With r2SCAN+rVV10, we obtain for AtCl₃ [No. 36] a DOS effective mass md* of the conduction band of 3.2 m0, an effective density of states in the conduction band at 300 K of 1.4e+20 cm^-3, a splitting between the lowest and second-lowest conduction bands of 0.00 eV, an effective mass (holes) of 1.2 m0, a mh* (DOS) of 1.2 m0 and a hole effective density of states (Nv) at 300 K of 3.3e+19 cm^-3.